DFT results

Task: estimate the r²SCAN result for monoclinic LiMgCd$_3$InO$_6$ (C2, monoclinic).
Answer: volume 12 Å³/atom

Task: estimate the r²SCAN result for Sm2RhCu (P21/m).
Answer: elongation of the equilibrium crystal shape 1.11, equilibrium crystal shape (ECS) flatness 1.11, average surface energy of the equilibrium crystal shape 1.06 J m⁻², E$_{form}$ (5 nm NP) -0.360 eV atom⁻¹ and ECS sphericity 0.92

Q: What does rev-vdW-DF2 give for PtRhSe₂ICl (No. 2)?
A: The magnetic moment per atom is 0.0 μB per atom.

Q: What does r2SCAN+rVV10 give for rhombohedral GeSe (R-3m, rhombohedral)?
A: The magnetic moment per atom is 0.0 μB per atom.

Q: What does HSE give for monoclinic TiSi$_2$O$_6$ (C2/c, monoclinic)?
A: The calculated electronic band gap is 5.2 eV.

Task: estimate the r²SCAN result for BeGa23Nb5PO48 (Cm) (remark: the magnetic order is undecided).
Answer: magnetic moment per atom 0.0 μB per atom

Task: estimate the r²SCAN result for tetragonal Pt$_8$Sn (I4/mmm, tetragonal).
Answer: B$_0$ 252 GPa

Task: estimate the r²SCAN result for the (001) surface plane of orthorhombic LiTi$_3$O$_4$ (Amm2, orthorhombic) (slab: large).
Answer: E$_{ads}$ of OH (r2SCAN) -1.77 eV

Q: What does HSE give for cubic Rb$_{12}$SiTe$_3$F$_{10}$ (Im-3m, cubic)?
A: The calculated smallest direct band-gap energy E$_g$,dir is 3.21 eV, the calculated E$_{gap}$ with SO coupling is 2.98 eV, the crystal density is 3.85 g/cm³ and the energy relative to competing phases is 9 meV/atom.

Q: What does r²SCAN give for rhombohedral LaScS$_2$ (R-3m, rhombohedral)?
A: The crystal density is 4.83 g/cm³, the energy relative to competing phases is 43 meV/atom, the cohesive energy E$_c$ is 5.70 eV atom⁻¹ and the electronic DOS g(E$_F$) is 0.46 per eV per atom.

Task: estimate the r²SCAN result for the (001) surface plane of tetragonal Zr$_4$Se$_5$ (I4/m, tetragonal).
Answer: adsorption energy of intact H$_2$ (r²SCAN) -0.19 eV

Q: What does GGA-PBEsol give for the (01-15) surface plane of trigonal Au$_2$Ti$_4$N$_3$ (P-3m1, trigonal)?
A: The E$_{vac}$ − E$_F$ is 3.8 eV.